Computed values

compound, space group, theory, net magnetic moment μ [μ_B/atom]
Cs2Pt3Pb5, R-3m, PBE, 0.0
CaLa3, Pm-3m, PBE, 0.0
Ta2NbCl7, I4/mmm, r2SCAN+rVV10, 0.0
Ra2RuH6, P63mc, r2SCAN+rVV10, 0.0